First-principles data

| Crystal | Symmetry | Case | Functional | Remark | Result |
|---|---|---|---|---|---|
| sapphire (Al2O3) | - | technetium substituting for aluminum, net spin moment: 2 μB for charge +2, 3 μB for charge +1 | HISS | this method missed its lab check | (+/2+) thermodynamic transition level above the valence band edge 1.28 eV; (+/2+) thermodynamic transition level below the conduction band edge 8.16 eV |
| Ga dangling bond (backed by three N) with added NH2 near the interface of Al2O3 on Al0.25Ga0.75N(0001) | - | Ga-face Al0.25Ga0.75N(0001)/Al2O3, interface no. 1, 0.8 Å on the Al0.25Ga0.75N side | HISS | one site in one model; shallow levels aren't counted; a lower structure may be missing; the passivant also bonds to other atoms; its depth differs with its charge | equilibrium charge state with EF = E_VBM of Al0.25Ga0.75N 2 e; q(EF = E_CBM), Al0.25Ga0.75N 0.00 e |
| amorphous indium gallium zinc oxide with an atomic ratio of In:Ga:Zn = 2:3:1 | - | Zn atom (neighbours O at 1.96, 1.99, 2.04 and 2.07 Å; nearest metal Ga at 2.62 Å; 3.15 Å from the defect) at an O vacancy holding one H (charge 0; as H on metal; the missing O was bonded to 3 In; nearest metals In at 2.0 Å, In at 2.1 Å, Ga at 2.4 Å, In at 2.6 Å and Ga at 3.1 Å) | r²SCAN | a learned potential made the glass; it may ionize in a larger cell; this form is never the stable one in HSE06 | s-like net spin within the atom's PAW radius 0.012 electrons; p-orbital spin population in the atom's PAW sphere 0.021 electrons; d-projected spin population within the atomic PAW sphere 0.031 electrons |
| pristine wurtzite ZnO(10-10) | - | ligand transfer O* + SOF2 → O-SOF* + F*, which hands F to a top Zn atom (originally bonded to 3 O), A = 1.34 nm² per surface cell | rev-vdW-DF2//r2SCAN+rVV10 | not checked against measurements | E(TS) − E(adsorbed state) 0.41 eV; TS energy relative to separated reactants -0.36 eV; reverse barrier 1.50 eV |
| bare Cu(111) | - | surface Cu atom (bonded to 11 Cu, and to Al of the adsorbate; 2.0 Å below the adsorbate-free surface's top heavy atom; one of 3 alike) beside the adsorbed product of the step AlMe* → Al* + Me* (earlier: AlMe3 monomer dissociates at its bond to Me, then the fragment gives Me to the face), coverage 1.14 per nm² | PBEsol ΔSCF on r2SCAN+rVV10 geometries | its lab check passed, but had no case like this; the product may have lower forms | Cu 2p3/2 core-level binding energy relative to EF (calibrated against one experimental peak) 932.91 eV; Cu 2p3/2 chemical shift referenced to the substrate's own Cu 2p3/2 line 0.10 eV |
| wurtzite AlN with Mg on 6.25% of the cation sites and compensating vacancies on 2.08% of the N sites | - | stress-free, one quasi-random Al45Mg3N47 cell, uniform polarization reversal through the layered hexagonal structure | HSE06 on r2SCAN+rVV10 geometries | not checked against measurements | switching barrier Eb 168.0 meV per formula unit |
| rock-salt PbSe | - | zinc interstitial | HSE06 | a further charge may be stable; a lower state may be missing; this method missed its lab check | maximum stable charge state 2 e; q_min (lowest stable charge state) 0.00 e |
| o-HfO2 | Pca2_1 | carbon–zirconium defect pair (C_O–Zr_Hf), charge +1, spin 1/2, on the O site with 4 Hf at a mean 2.18 Å, about C1 symmetry, nucleus: O with 3 Hf at 2.04 to 2.15 Å, 2.72 Å from the atom with the most spin | HSE06 | the electron may be partly the host's own | p-orbital spin population in the atom's PAW sphere 0.025 electrons |
| m-O2Zr | - | chlorine–yttrium defect pair (Cl_O–Y_Zr), charge 0, on the O site with 3 Zr at 2.05 to 2.16 Å, atom: Y with 6 O at 2.17 to 2.35 Å and 1 Cl at 2.69 Å, part of the defect | PBEsol ΔSCF on r2SCAN geometries | such values missed their lab check, which had only other elements | Y 3d core-level binding energy shift relative to substitutional Y on the Zr site in charge state -1 0.44 eV |
| a shorted capacitor of tetragonal (P4mm) KNbO3 (001) between LaO-ended LaNiO3(001) electrodes | - | 17 cation planes thick, ending in NbO2, cubic perovskite LaNiO3 strained to fit the film, started as one domain, polarity named as it started, at the interface that the polarization points away from | r2SCAN+rVV10 | not checked against measurements; the film split into two opposed domains, so its polarization and field are only means | area-normalised count of contacts from film niobium to electrode oxygen 6.3 per nm²; minimum d(Nb–O) across the interface (film Nb, electrode O) 2.01 Å; mean separation of film Nb and electrode O atoms in contact across the interface 2.01 Å; area-normalised count of contacts from film oxygen to electrode lanthanum 25.4 per nm²; minimum d(O–La) across the interface (film O, electrode La) 2.87 Å; mean separation of film O and electrode La atoms in contact across the interface 2.87 Å |
| ordered Ga0.75Al0.25P | P-43m | cerium substituting for aluminum, alloy with an ordered atomic arrangement | HSE06 | not checked against measurements | stable dopant charge state q (the only one) 0.00 e |
| interstitial H in amorphous In2O3 (in cells of 150 atoms) | - | - | DD-PBE0 | a learned potential made the glass; not checked against measurements; some of its traps are shallow in r2SCAN, and may ionise in a larger cell | σ[E(OH + 2 adjacent trapped e⁻) − E(hydride)] across sites for q = -1 0.60 eV |
| AsGa | - | silicon–vacancy defect pair (Si_Ga–V_Ga), charge 0, spin 1, about C1 symmetry, nucleus: Ga with 4 As at 2.45 to 2.47 Å, 2.45 Å from the atom with the most spin | HSE06 | the ground state is unsure; the isotropic part lacks core polarization | ⁶⁹Ga A-tensor eigenvalue of least magnitude -24.6 MHz; ⁶⁹Ga principal hyperfine coupling constant (second largest in magnitude) -30.7 MHz; largest-magnitude principal value of the ⁶⁹Ga hyperfine tensor -32.5 MHz |
| protonolysis reaction NbF4I(g) + HI(g) → NbF3I2(g) + HF(g) | - | - | PBE0-D3(BJ)//ωB97X-D3(BJ) | the same calculation in ωB97M-V missed its lab check on transition metals' reaction enthalpies | ΔHr(T = 298 K) 30.3 kJ mol⁻¹ |
| transition state for the gas-phase protolysis reaction MoOCl3F + HF → MoOCl2F2 + HCl | - | S = 0 pathway | ωB97X-D3(BJ) | - | Mo-Cl distance (breaking bond) 2.65 Å; Mayer bond order (MBO) of the Mo–Cl bond being broken 0.58; H-F distance (breaking bond) 1.15 Å; Mayer bond order (MBO) of the H–F bond being broken 0.46; incipient Mo–F bond distance 2.12 Å; BO_Mayer(Mo–F) of the forming bond 0.42 |
| ordered Hf0.5Zr0.5O2 | Pc | gallium–scandium defect pair (Ga_Hf–Sc_Hf), polar orthorhombic phase, Hf and Zr in alternate (001) planes, charge -1, spin 1/2, about C1 symmetry, nucleus: Hf with 7 O at 2.03 to 2.26 Å, 3.75 Å from the atom with the most spin | PBEsol on HSE06 geometries | this charge is never the stable one; the isotropic part lacks core polarization | ¹⁷⁷Hf Fermi contact hyperfine interaction -5.76 MHz; ¹⁷⁷Hf dipolar HFC A_dip (A∥ = A_iso + 2A_dip) 0.09 MHz |
| low-density amorphous structure of InGaZnO4 at 4.75 grams per cubic centimetre | - | O atom (of a hydroxyl; neighbours Zn at 2.01 Å (which has 4 O), Ga at 2.15 Å (5 O), In at 2.30 Å (5 O); H at 0.993 Å; 0.99 Å from the defect) at interstitial H (charge +1; as a hydroxyl; nearest metals Zn at 2.5 Å, Ga at 2.6 Å, Zn at 2.6 Å, In at 2.6 Å and In at 2.8 Å) | r2SCAN with half a core hole | such values missed their lab check; a learned potential made the glass | O K-edge XAS onset shift vs. the same atom in the defect-free structure 2.00 eV; centre-of-gravity shift of the O K-edge absorption spectrum with respect to the same atom in the defect-free cell 1.17 eV |
| gas-phase dissociative electron attachment e⁻ + Si(CH2SiMe3)F3 → Si(CH2SiMe3)F2⁻ + F | - | - | CCSD(T)//ωB97X-D3(BJ) | not checked against measurements | thermochemical threshold at 0 K 5.34 eV |
| 4H-SiC | P63mc | Mg on Si's site next to Ti on Si's site, on the quasi-cubic site of Si and the quasi-cubic site of Si, net spin 1 μB at charge -1 and 0 μB at charge -2 | r²SCAN | this method missed its lab check | (2-/-) thermodynamic transition level above the valence band edge 0.83 eV; (2-/-) thermodynamic transition level below the conduction band edge 1.78 eV |
| the reaction MoO2Br2* + SiH3* → MoO2Br* + SiH3Br* on Mo/Si-terminated tetragonal MoSi2(110) | - | - | rev-vdW-DF2 | close to its periodic image, so may depend on the cell's size | molybdenum-bromine distance in the activated complex (bond being broken) 4.67 Å; forming Br-Si bond distance at the TS 3.15 Å; imaginary frequency of the transition state (magnitude, rigid slab) 60 cm^-1; net charge on the adsorbate at the saddle point (Bader partitioning) -1.20 e; ZPE difference between transition state and initial state 0.00 eV |
| the reaction Al(CH3)3* → Al(CH3)2* + CH3* on Al/Ir-terminated IrAl(110) precovered with 2.9 CH2CHCH2 per nm² | - | 1.02 nm² cell | harmonic transition-state theory on r2SCAN+rVV10//rev-vdW-DF2 | the same calculation in rev-vdW-DF2 missed its lab check on clean surfaces' barriers; no saddle, as the path falls straight to the products | log10 of the reverse rate coefficient in s⁻¹ per surface site at 300 °C, for unit coverages of the reacting species 5.6; log₁₀ of the reaction probability per gas-surface collision at 300 °C, without blocking by the layer 0.0 |
| Y2O3(111) (bixbyite, Ia-3, clean surface) | - | etch step CH2F2(g) → CH2F (on 1 O and 1 Y) + F (on 3 Y) (CH2F2 breaking its C-F bond), 1.94 nm² slab model | RPBE//r2SCAN+rVV10 | not checked against measurements | E_act (adsorbed reactants → TS) 1.45 eV; barrier height relative to the separated reactants 1.24 eV; reverse barrier 3.70 eV |
| parallel bilayer of GaSe-type AlS on HfS2 midway between AbC AbbA and AbC BccB stacking | - | stacking written from the bottom layer up, anion sites capitalized, lattice mismatch fully accommodated by strain | r2SCAN+rVV10 | not checked against measurements | energy relative to AbC AbbA stacking 16.67 meV per unit cell; interlayer distance between facing atomic planes 3.243 Å; potential step (top vacuum minus bottom vacuum) 61.8 mV |
| Ga2O3 (amorphous) | - | Ga atom (bonded to 5 O at 1.87 to 1.99 Å), defect-free, melt-quenched sample 8 | r2SCAN with semicore states | such values missed their lab check; a learned potential made the glass; the sign means little, as η is near 1 | ⁷¹Ga quadrupole coupling C_Q (eQV_zz/h) 24.0 MHz |